Simulation summary

| formula | space group | theory | result |
|---|---|---|---|
| rhombohedral Fe8Al(0001) | R-3, #148 | r2SCAN | work function 4.09 eV |
| tetragonal Be3In2O4 | P-421m, #113 | r2SCAN | formation energy -2.27 eV per atom |
| monoclinic HgCdO2 | C2/m, #12 | r2SCAN+rVV10 | shear modulus 23 GPa; Young's modulus 61 GPa |
| tetragonal Ba2HfO4 | I4/mmm, #139 | r2SCAN | formation energy -3.42 eV per atom |